copper (No. 225), substitutional Pd atom (Pd_Cu), 108-atom host supercell by DFT-r2SCAN → Bader charge on Pd -0.41 e, shortest palladium-copper distance 2.57 Å, distance of the palladium atom from its nominal lattice position 0.00 Å, coordination number of Pd 12, defect relaxation volume 4.3 Å3, hydrostatic component of the elastic dipole, Tr(P)/3 4.3 eV
Pd atom adsorbed on free-standing graphene containing a divacancy with 4 N-for-C substitutions around its edge, at its landing site by r²SCAN+rVV10 → Bader charge of Pd 0.84 e, Hirshfeld spin moment of Pd 0.00 μ_B, total spin moment M_tot 0 μ_B, distance of closest approach between Pd and N atoms 1.94 Å
one Pd atom on free-standing monolayer 1H-MoS2 with a vacancy of one Mo and all its six S neighbours, where it lands by r²SCAN+rVV10 → Bader charge of Pd -0.54 e, Hirshfeld spin moment of Pd 0.00 μ_B, total spin moment M_tot 0 μ_B, distance of closest approach between Pd and Mo atoms 2.90 Å
Au (Fm-3m), Pd on Au's site at the intrinsic stacking fault on (111) by r²SCAN (VASP) → Bader charge on Pd at the site closest to the fault plane 0.1 e, minimum Pd–Au separation for the site nearest the fault plane 2.897 Å, off-center displacement of Pd at the site closest to the fault plane 0.01 Å, Bader charge of Pd far from the fault 0.1 e, shortest Pd–Au bond length far from the fault 2.895 Å, off-site shift Δr(Pd) at a site remote from the fault 0.00 Å
copper dialuminide (No. 140), Pd diffusing by the vacancy mechanism, replacing aluminum, with an aluminum-site vacancy as its partner by DFT-r2SCAN → Bader charge on Pd in the most stable configuration -1.24 e, μ(Pd) in the lowest-energy state 0.0 μ_B, ΔV_rel (ground state) -6.2 Å3, shortest Pd-Al distance in the lowest-energy state 2.50 Å, shortest Pd-Cu distance in the lowest-energy state 2.69 Å
isolated Pd atom on substrate-free 1T-HfSe2 single layer with a cross-layer Se vacancy pair on nearest-neighbour top and bottom sites, at its landing site by r²SCAN+rVV10 → Bader charge of Pd -0.90 e, Hirshfeld spin moment of Pd 0.00 μ_B, total spin moment M_tot 0 μ_B, distance of closest approach between Pd and Hf atoms 2.64 Å
one Pd atom on defect-free freestanding single-layer 1H-NbS2, at its landing site by rev-vdW-DF2 → Bader charge of Pd 0.26 e, Hirshfeld spin moment of Pd 0.00 μ_B, total spin moment M_tot 0 μ_B, distance of closest approach between Pd and S atoms 2.37 Å, distance of closest approach between Pd and Nb atoms 2.82 Å
one palladium atom on an unsupported 1H-WSe2 monolayer with two neighbouring columns of selenium removed, at its landing site by r²SCAN+rVV10 → Bader charge of Pd -0.23 e, Hirshfeld spin moment of Pd 0.00 μ_B, total spin moment M_tot 0 μ_B, distance of closest approach between Pd and W atoms 2.62 Å
interstitially incorporated Pd in amorphous Ta2N, atom relaxed after insertion at the largest voids, unweighted mean over sites by DFT-r2SCAN (remark: a learned potential made the glass) → Bader charge of Pd at the saddle point of the lowest-barrier hop -1.18 e, Bader volume of Pd at the saddle point of the lowest-barrier hop 20.3 Å3, magnetic moment of Pd at the saddle point of the jump with the lowest migration barrier 0.0 μ_B, Pd nearest-neighbor distance in the transition state of the easiest hop 2.40 Å
gaseous (allyl)(cyclopentadienyl)palladium (PdCp(allyl)), Pd atom (bonded to 8 C), molecule in isolation by r²SCAN on r²SCAN+rVV10 geometries → ground-state Bader charge of Pd 0.36 e, q_Bader(Pd) with the core hole (hole charge included) 0.55 e
ruthenium aluminide (No. 221), Al-site Pd (Pd_Al) by DFT-r2SCAN → Bader charge on Pd -0.31 e, Pd magnetic moment 0.0 μ_B, defect relaxation volume 2.6 Å3, shortest palladium-ruthenium distance 2.61 Å, shortest palladium-aluminum distance 2.98 Å
one Pd atom on free-standing pristine monolayer h-BN, at 6% biaxial tension, at its landing site by r²SCAN+rVV10 → Bader charge of Pd 0.08 e, Hirshfeld spin moment of Pd 0.00 μ_B, total spin moment M_tot 0 μ_B, distance of closest approach between Pd and N atoms 2.07 Å
ruthenium (No. 194), Pd solute atom at an Ru lattice site, coherent TB on (10-11), by DFT-r2SCAN → Bader charge of Pd on the tighter site in the fault plane -0.31 e, distance from Pd to its nearest atom, on the tighter site in the fault plane 2.575 Å, Bader charge of Pd far from the fault -0.28 e, nearest-neighbor distance of Pd far from the fault 2.674 Å, relaxation volume far from the fault 1.2 Å3